First-principles data

Crystal, Symmetry, System, Method, Remark, Result
CuORb, I4/mmm, "neutral Rb monovacancy (V_Rb), under rubidium-rich conditions", r2SCAN meta-GGA, -, formation energy before geometry optimization 2.77 eV; change in total magnetic moment 1 μ_B
AlC3Ta4, P63/mmc, "neutral Ta monovacancy (V_Ta), 4e site (0, 0, 0.16), under Ta-rich conditions", r2SCAN meta-GGA, -, formation energy before geometry optimization 3.19 eV; change in total magnetic moment 0.0 μ_B
Hg2GeSiP4, I-4, "neutral P vacancy, P-rich", r2SCAN meta-GGA, -, formation energy before geometry optimization 2.70 eV
Bi2O5Te, Aem2, "neutral Te monovacancy (V_Te), under tellurium-rich conditions", r2SCAN+rVV10, -, formation energy before geometry optimization 9.18 eV; change in total magnetic moment 2 μ_B
ordered ZnGe0.5Si0.5P2, I-4, "neutral Zn monovacancy (V_Zn), 2a position, fractional coordinates 0, 0, 0, zinc-rich environment", r2SCAN meta-GGA, -, formation energy before geometry optimization 3.71 eV; change in total magnetic moment 0.0 μ_B
SbSc4Se2, Cmcm, "neutral Sb monovacancy (V_Sb), under antimony-rich conditions", r2SCAN meta-GGA, "Another defect let the crystal relax to a form that is 6 meV per atom lower, so the crystal may be unstable, though in a metal so small a gain may come from the sampling of k-points", formation energy before geometry optimization 4.15 eV; change in total magnetic moment 0.0 μ_B
O5TaV, Pnma, "neutral vanadium monovacancy (v_V), under vanadium-rich conditions", r2SCAN meta-GGA, -, formation energy before geometry optimization 17.81 eV; change in total magnetic moment 1 μ_B
tetragonal O3SnSr, -, "neutral Sr monovacancy (V_Sr), under strontium-rich conditions", r2SCAN meta-GGA, "Another defect let the crystal relax to a form that is 4 meV per atom lower, so the crystal is unstable at 0 K", formation energy before geometry optimization 11.04 eV; change in total magnetic moment 0.0 μ_B
Th3P4-type La3Se4, -, "neutral La monovacancy (V_La), under lanthanum-rich conditions", r2SCAN+rVV10, -, formation energy before geometry optimization 2.36 eV
CuMgNi4, F-43m, "neutral Ni monovacancy (V_Ni), under nickel-rich conditions", r2SCAN meta-GGA, -, formation energy before geometry optimization 1.05 eV; change in total magnetic moment 0.0 μ_B
ScZn12, I4/mmm, "neutral Sc vacancy, Sc-rich", r2SCAN meta-GGA, -, formation energy before geometry optimization 3.17 eV; change in total magnetic moment 0.0 μ_B
1T-HfS2, P-3m1, "neutral S vacancy, S-rich", r2SCAN+rVV10, -, formation energy before geometry optimization 4.62 eV; change in total magnetic moment 0.0 μ_B
CaRu4Sn6, I-42m, "neutral Sn monovacancy (V_Sn), Wyckoff 8i, x = 0.18, y = 0.18, z = 0.71, tin-rich growth", r2SCAN meta-GGA, -, formation energy before geometry optimization 3.51 eV; change in total magnetic moment 0.0 μ_B
Al5P3Se3, Pmm2, "neutral Al monovacancy (V_Al), 2g (0, 0.34, 0.01), aluminum-rich growth", r2SCAN meta-GGA, -, formation energy before geometry optimization 4.63 eV
Cl4Pa, I41/amd, "neutral Cl monovacancy (V_Cl), under chlorine-rich conditions", r2SCAN+rVV10, -, formation energy before geometry optimization 3.98 eV
γ-Ca2SiO4, Pnma, "neutral Ca vacancy, site 4a at 0 0 0, Ca-rich", r2SCAN meta-GGA, -, formation energy before geometry optimization 10.67 eV; change in total magnetic moment 2 μ_B